We ran RPBE on pseudomorphic tantalum on gold (100) (remark: the same calculation in r2SCAN+rVV10 missed its lab check on wetting; a layer relaxed to another structure in this method) and found that its per-atom energy of added monolayer 2 with the unstrained bulk metal as zero is -0.42 eV and its per-atom energy of added monolayer 3 with the unstrained bulk metal as zero is 0.25 eV. When gaseous BMe(OiPr) (name: isopropoxo(methyl)boron) is calculated with binary-encounter-Bethe (BEB) theory on Hartree-Fock orbitals with an ωB97M-V threshold (remark: not checked against measurements), the total ionisation cross section σ_ion for 8 eV electrons is 0.155 Å², the total ionisation cross section σ_ion for 10 eV electrons is 0.474 Å², the total ionisation cross section σ_ion for 12 eV electrons is 0.741 Å², the total ionisation cross section σ_ion for 15 eV electrons is 1.51 Å², the total ionisation cross section σ_ion for 20 eV electrons is 4.44 Å² and the total ionisation cross section σ_ion for 30 eV electrons is 9.01 Å². We ran PBEsol + Boltzmann transport with a constant mean free path on Al2BaSi2 (space group Cmcm) (r2SCAN structure, axes a < c < b) (remark: the same calculation in r2SCAN missed its lab check) and found that its ordinary RH at 295 K (H ∥ a, low-field limit, negative if electron-like) is 3.18 ×10⁻¹⁰ m³/C, its ordinary Hall coefficient for B ∥ b and ωcτ ≪ 1 at 295 K (RH < 0 for electrons) is -25.8 ×10⁻¹⁰ m³/C, its low-field ordinary Hall coeff. (295 K, B ∥ c, n-type negative) is -0.372 ×10⁻¹⁰ m³/C and its ordinary Hall coefficient R0 in the weak-field limit at 295 K, averaged over directions (negative for electron-like carriers) is -7.68 ×10⁻¹⁰ m³/C. When C2H2 adsorbed on Al/Sc-terminated Al3Sc(111) is calculated with detailed balance with unit sticking on RPBE//rev-vdW-DF2 (remark: the same calculation in rev-vdW-DF2 missed its lab check on binding energies), the log10 k_des (s⁻¹) at 200 °C is -0.9, the log10 k_des (s⁻¹) at 300 °C is 2.2 and the log10 k_des (s⁻¹) at 400 °C is 4.4. When interstitial H in amorphous InGaZnO4 (cooled at 270 K/ps) (168-atom sample no. 7, Fermi level at the conduction band minimum, against ½H2) is calculated with HISS (remark: a learned potential made the glass; not checked against measurements), the formation energy of the most favorable site in the +1 charge state is -0.88 eV and the lowest formation energy over sites at charge -1, considering only hydride configurations at -1 is 0.31 eV. When hydrogen in an interstitial position (H_i) in bromellite (BeO) (in the growth that favours it most, with chemical potentials relative to the elements of -0.71 eV for H) is calculated with r2SCAN with HSE06 band edges (remark: not checked against measurements), the formation energy at the VBM for charge state +1 is -1.29 eV, the formation energy at the VBM for charge state 0 is 4.86 eV, the formation energy at the VBM for charge state -1 is 9.79 eV and the formation energy ΔEf with the Fermi level at the center of the bandgap is 3.50 eV. When gaseous TeMe(NHMe) (name: methyl(methylamido)tellurium) is calculated with ωB97M-V//ωB97X-D3(BJ) (remark: not checked against measurements), the vertical ionisation energy (VIE) is 7.98 eV and the adiabatic IE is 7.36 eV. We ran CCSD(T)//PBE0-D3(BJ) on the gas-phase reaction RuHI2 → RuI + HI (remark: not checked against measurements; the saddle lies below the separated products; the program warned about an electronic state) and found that its single-step barrier height in enthalpy at 298 K is 135.3 kJ/mol.